DFT results

compound, symmetry, system, functional, remark, result
CdSiP₂, I4̄2d, "+1.5% uniaxial strain along [100], other dimensions held", PET-OMAD-S (machine-learned potential), without LO-TO splitting, top optical phonon 462 cm⁻¹
Ir2CoAl3, P4/mmm, -, HISS, -, volume 13 Å³ per atom
ordered BeSiP₁.₅Sb₀.₅, C2, -, r²SCAN, -, hole mass (harmonic mean over directions) 0.294 m_e
Ga₄BSb₅, Imm2, on the lattice of Al4BSb5, HSE06, -, calculated band gap 0.6 eV